With DFT-LDA, we obtain for the (11-20) surface plane of rhombohedral GeSnSSe in R3m (4.0 Å film) an electron affinity of 3.9 eV.

Calculations on the (001) surface plane of B20 FeSi (8.9 Å film) with SCAN (remark: doubtful) yield a work function of 4.6 eV.

Calculations on the (100) surface of orthorhombic CaZrO3 in Pnma (5.8 Å film) with DFT-LDA yield an ionization potential of 5.6 eV.

With DFT-LDA, we obtain for the (100) surface plane of tetragonal Cs$_2$TiBrICl$_4$ in I4mm (11.1 Å film) a mean distance to the nearest neighbour of 2.632 Å, a distance between the film's outermost nuclei of 10.55 Å and a shortest distance between two atoms of 2.278 Å.

With PBE+D3(BJ), we obtain for a 2D slab of monoclinic ordered HfS$_{1.5}$Se$_{0.5}$ in Cm (1 layer) a hole mass (harmonic mean over directions) of 0.219 m_e.

Calculations on monoclinic TiTaGe$_2$Si$_2$ in C2 with PET-MAD-S 1.6 (machine-learned potential) yield a bulk modulus of 144 GPa.

With r2SCAN meta-GGA, we obtain for the (010) surface plane of monoclinic GeSi$_3$C in Cm (7.1 Å film) a computed band gap of 0.1 eV.

With DFT (PBEsol), we obtain for monoclinic Sn$_2$GeSi$_9$ in Cm a longitudinal speed of sound in a polycrystal of 6.485 km/s, a transverse speed of sound in a polycrystal of 3.820 km/s and an elastic Debye temperature of 447.4 K.